DFT results

L12 FePt<sub>3</sub> by DFT-PBEsol (remark: not the ground state) -> density of states within about 0.2 eV of the Fermi energy 1.143 states/eV per atom, Fermi-surface average of v<sub>F</sub> 2.971 10⁵ m/s, spin polarization P close to the Fermi level -40.50 %, largest local magnetic moment (spin contribution) 3.144 Bohr magnetons, isotropically averaged Drude plasma energy 5.837 eV, ⟨ρλ⟩ (orientational average) 7.501 10⁻¹⁶ Ω m² [experiment: ordered moment 3.3 μB (Cu3Au type, for Fe, atomically ordered, neutron diffraction)]
hexagonal Mn1 Ni1 P1 (P-62m, hexagonal), biaxially strained by +1.6% in the (10-10) plane by DFT (LDA) -> density of states within about 0.2 eV of the Fermi energy 0.623 states/eV per atom, spin polarization P close to the Fermi level -50.30 %, largest local magnetic moment (spin contribution) 2.595 Bohr magnetons
trigonal Ag2 Al3 (P-3m1, trigonal), -4.5% strain along the [0001] axis, no transverse cell relaxation by DFT-PBE -> density of states within about 0.2 eV of the Fermi energy 0.334 states/eV per atom, E<sub>strained</sub> − E<sub>unstrained</sub> 18.97 meV per atom, uniaxial tensile stress (negative in compression) -8.286 GPa
rock-salt titanium carbide, at 12 gigapascals by rSCAN -> density of states within about 0.2 eV of the Fermi energy 0.128 states/eV per atom
monoclinic Co1 Hf1 Ir2 Si4 (Pm, monoclinic), biaxially strained by +3% in the (001) plane by DFT-PBEsol -> density of states within about 0.2 eV of the Fermi energy 0.341 states/eV per atom, E<sub>strained</sub> − E<sub>unstrained</sub> 22.31 meV per atom, avg. in-plane stress (+ = tension) 7.637 GPa
hexagonal tin antimonide (SnSb) (P6/mmm, hexagonal), at 1.5 gigapascals by DFT (LDA) -> density of states within about 0.2 eV of the Fermi energy 0.484 states/eV per atom, Fermi-surface average of v<sub>F</sub> 14.02 10⁵ m/s
Mn2Ir4HgGe (R-3m), -3% biaxial strain in the (0001) plane by DFT (LDA) -> density of states within about 0.2 eV of the Fermi energy 0.673 states/eV per atom, spin polarization P close to the Fermi level 59.66 %, largest local magnetic moment (spin contribution) 3.224 Bohr magnetons
orthorhombic Ag1 Al1 Cu1 (Imma, orthorhombic), with the lattice vectors of MgAgCu by DFT (LDA) -> density of states within about 0.2 eV of the Fermi energy 0.302 states/eV per atom